First-principles data

Compound, Symmetry, System, Functional, Remark, ΔH_f [eV per atom]
NbSn2PtTe4Se4, P2/m, -, r2SCAN+D3(BJ), -, -0.4
Al2Co3Ti2, No. 160, -, r²SCAN, -, -0.1
MgCo2Sc, No. 63, -, HSE, -, 0.1
SrRh2Zn, R-3m, -, r2SCAN+D3(BJ)-ATM, -, -0.3
ScTaC2, Pmmn, -, r²SCAN, -, -0.9
SnZrAg6Se8, No. 38, -, HSE, -, -0.4
ScY4La4, No. 139, -, OFR2, doubtful: it includes the strain energy of another functional's geometry, 0.1
NiHf3C, No. 63, -, r²SCAN, -, -0.7
Ag2SnSe3, Imm2, -, r²SCAN, -, -0.3
Hf2VC3, I4/mmm, -, HSE, doubtful: it includes the strain energy of another functional's geometry, -0.7
Nb3AsP2, Fdd2, -, HSE, doubtful: it includes the strain energy of another functional's geometry, -1.1
ZnAu2PtSc4, No. 166, -, vdW-DF2, doubtful: it includes the strain energy of another functional's geometry, -0.8
CuAgF6, No. 148, -, SevenNet-0 (machine-learned potential), -, -1.1
BiSb2Te4, No. 166, "2D form, 1-layer", PET-OMat-S (machine-learned potential), doubtful: it includes the strain energy of another functional's geometry, -0.1
Rh3NbTi2, No. 123, -, DFT-LDA, doubtful: it includes the strain energy of another functional's geometry, -0.6
Cd3ZnCa3, No. 44, -, r²SCAN, -, -0.3